formula & case & functional & remark & trap energy E_T − E_V for the 0/-1 transition, with respect to the a-InGa3Zn2O8 valence band [eV] \\
\hline
N replacing O near the interface of an amorphous Al2O3 layer on amorphous InGa3Zn2O8 & 1.8 Å into the amorphous Al2O3 from interface 1, at a site bonded to 2 Al + 1 Ga & DFT (r2SCAN) & one site in one model; the same calculation in HSE06 missed its lab check & 1.63 \\
oxygen interstitial close to the amorphous HfO2/amorphous InGa3Zn2O8 interface & 0.4 Å into the amorphous InGa3Zn2O8 from interface 2, bonded to 1 Ga + 1 Hf + 1 O at charge 0, bonded to 1 Ga + 2 Hf + 1 Zn at charge -2 & HISS & one site in one model; a metastable level in HSE06; the glass itself may hold the carrier; the same calculation in HSE06 missed its lab check & 2.91 \\